Simulation summary

crystal, case, functional, remark, volumetric mass density [g/cm³], effective frequency of the polar phonons [cm-1]
"P42/nmc tetragonal Hf0.5Zr0.5O2, Al on 12.5% of cation sites, compensating O vacancies on 3.12% of O sites", "coherent with the (001) plane of the polar phase at -2% biaxial strain, in its own most stable orientation, one SQS supercell (Hf14Zr14Al4O62)", r2SCAN+rVV10, "the tetragonal cell is distorted, and is tetragonal only on average", 7.803, 278